First-principles data

crystal & space group & system & method & remark & result \\
\hline
monoclinic InSe & - & +1.5% biaxial strain in the (010) plane & PBE+D3(BJ) & - & strain energy per atom 2.997 meV atom⁻¹; direction-averaged in-plane stress σ$_{ip}$ (positive for tension) 1.223 GPa \\
Ni$_2$GeSi & Pmc2$_1$ & -0.5% biaxial strain in the (010) plane & PET-MAD-S 1.6 (machine-learned potential) & - & strain energy per atom 0.453 meV atom⁻¹; direction-averaged in-plane stress σ$_{ip}$ (positive for tension) -1.150 GPa \\
MoS$_2$ & - & freestanding sheet, +0.75% uniaxial strain along a shortest lattice vector & HSE06 & doubtful: it includes the strain energy of another functional's geometry & strain energy per atom 0.065 meV atom⁻¹ \\
IrCoSi2 & P21 & +0.5% biaxial strain in the (001) plane & MACE-MPA-0 (machine-learned potential) & - & strain energy per atom 0.621 meV atom⁻¹; direction-averaged in-plane stress σ$_{ip}$ (positive for tension) 1.633 GPa \\
MgCdZn$_2$O$_4$ & Amm2 & +1% uniaxial strain along [100] & PBE & - & strain energy per atom 0.432 meV atom⁻¹; applied uniaxial stress (σ > 0 for tension) 1.018 GPa \\
In$_2$NSb & Cm & -2.4% uniaxial strain along [100] & PBE & - & strain energy per atom 3.657 meV atom⁻¹; applied uniaxial stress (σ > 0 for tension) -1.927 GPa \\
In$_2$Ga$_2$Se$_3$Te & Cm & +3% biaxial strain in the (100) plane & LDA & - & strain energy per atom 12.64 meV atom⁻¹; direction-averaged in-plane stress σ$_{ip}$ (positive for tension) 2.383 GPa \\
Al$_4$P$_3$As & R3m & -1% uniaxial strain along [11-20] & PET-OMAD-S+D3(BJ) (machine-learned potential) & - & strain energy per atom 0.756 meV atom⁻¹; applied uniaxial stress (σ > 0 for tension) -1.155 GPa \\
IF3 & Cmc21 & +3% shear strain between [001] and [010] & PET-OMat-S+D3(BJ) (machine-learned potential) & - & strain energy per atom 0.446 meV atom⁻¹; shear component of the stress tensor 0.253 GPa \\
NaLiCu$_2$Se$_2$ & Immm & +1% biaxial strain in the (001) plane & PET-OMat-S+D3(BJ) (machine-learned potential) & - & strain energy per atom 0.486 meV atom⁻¹; direction-averaged in-plane stress σ$_{ip}$ (positive for tension) 0.333 GPa \\
Ga4AlAs4Sb & Imm2 & -3.6% uniaxial strain along [001] & PBE+D4 & - & strain energy per atom 6.408 meV atom⁻¹; applied uniaxial stress (σ > 0 for tension) -2.283 GPa \\
tetragonal perovskite SrZrO$_3$ & - & -3% uniaxial strain along [110] & rigid-ion Morse (force field) & - & strain energy per atom 13.36 meV atom⁻¹; applied uniaxial stress (σ > 0 for tension) -10.43 GPa \\
MnVP$_2$ & Pmn2$_1$ & -2% uniaxial strain along [100] & PET-MAD-S 1.6 (machine-learned potential) & - & strain energy per atom 4.268 meV atom⁻¹; applied uniaxial stress (σ > 0 for tension) -5.551 GPa \\
GeSi2O6 & C2 & +2.4% uniaxial strain along [100] & rigid-ion Morse (force field) & - & strain energy per atom 1.444 meV atom⁻¹; applied uniaxial stress (σ > 0 for tension) 1.434 GPa \\
TiGeSiO$_6$ & P2 & -2.4% uniaxial strain along [001] & MACE-MPA-0 (machine-learned potential) & - & strain energy per atom 2.059 meV atom⁻¹; applied uniaxial stress (σ > 0 for tension) -1.582 GPa \\
NiPtAg$_6$Cu$_8$ & Pm & -2.4% biaxial strain in the (010) plane & EAM (force field) & - & strain energy per atom 9.030 meV atom⁻¹; direction-averaged in-plane stress σ$_{ip}$ (positive for tension) -4.243 GPa \\